First-principles data

1. ordered Ba0.5Sr0.5 [P6_3/mmc, hexagonal]: hybrid DFT (HSE06) density of electronic states g(E) within roughly 0.4 eV on either side of the Fermi level 1.234 states/eV per atom
2. Si5C3 [P3m1, trigonal], neutral carbon-site vacancy (site 2 of 3), 32-atom supercell: r2SCAN+rVV10 density of electronic states g(E) within roughly 0.4 eV on either side of the Fermi level 0.093 states/eV per atom
3. ZnCu6O8 [I4/mmm, tetragonal], selenium at the oxygen position, site fraction 1/16: SCAN+rVV10 density of electronic states g(E) within roughly 0.4 eV on either side of the Fermi level 0.425 states/eV per atom
4. NiIn3 [P42/mnm]: DFT (r2SCAN) (remark: doubtful: the average over energy may be far from the value at the Fermi level itself, and can even change the other way) density of electronic states g(E) within roughly 0.4 eV on either side of the Fermi level 0.458 states/eV per atom
5. WCrO4 [Cmmm]: hybrid DFT (HSE06) (remark: not the ground state) density of electronic states g(E) within roughly 0.4 eV on either side of the Fermi level 0.084 states/eV per atom, near-EF spin polarization 17.19 %, largest on-site spin moment 2.598 Bohr magnetons
6. NiWTi2 [P4/mmm, tetragonal], neutral tungsten-site vacancy, 32-atom supercell: DFT-PBEsol density of electronic states g(E) within roughly 0.4 eV on either side of the Fermi level 0.986 states/eV per atom
7. Sn4AuCo [P4/mmm, tetragonal]: BLYP density of electronic states g(E) within roughly 0.4 eV on either side of the Fermi level 0.645 states/eV per atom
8. Al6Ga2N5P3 [Cm, monoclinic]: hybrid DFT (HSE06) density of electronic states g(E) within roughly 0.4 eV on either side of the Fermi level 0.039 states/eV per atom
9. SnTi4Te8 [I-4m2, tetragonal], neutral titanium antisite on the tellurium site (3-fold site), 26-atom supercell: DFT (r2SCAN) density of electronic states g(E) within roughly 0.4 eV on either side of the Fermi level 0.386 states/eV per atom, near-EF spin polarization 57.93 %, total spin magnetic moment of the cell 9.709 Bohr magnetons, largest on-site spin moment 1.738 Bohr magnetons
10. Mg8Ag8Zn15Ga [I-4m2]: DFT (LDA) density of electronic states g(E) within roughly 0.4 eV on either side of the Fermi level 0.279 states/eV per atom
11. Al2ZnLaSi [I4mm, tetragonal], strontium at the lanthanum position, site fraction 1/9: optB88-vdW density of electronic states g(E) within roughly 0.4 eV on either side of the Fermi level 0.439 states/eV per atom
12. Cu3MoTe4 [P-43m, cubic], phosphorus at the tellurium position, site fraction 1/16: r2SCAN+SOC density of electronic states g(E) within roughly 0.4 eV on either side of the Fermi level 0.627 states/eV per atom